Simulation summary

crystal & space group & functional & remark & result \\
\hline
O3-NaRhO$_2$ & - & PET-OMAD-S (machine-learned potential) & without LO-TO splitting & top optical phonon 512 cm-1 \\
CsCl-type LiHg & Pm$\bar{3}$m & DFT-PBEsol & - & density of states within about 0.2 eV of the Fermi level 0.295 states/eV per atom; mean Fermi velocity 12.22 10⁵ m/s; shear modulus (Hill average) 20.88 GPa; Young's modulus (Hill average) 53.37 GPa; elastic constant C11 54.41 GPa; elastic constant C12 32.95 GPa \\
HfTaC$_2$ & P$\bar{3}$m1 & SevenNet-l3i5 (machine-learned potential) & - & lowest optical phonon at the zone centre (negative if imaginary) 62.36 cm⁻¹ \\
SnN3 & R-3m & RPBE & - & computed band gap 0.00 eV \\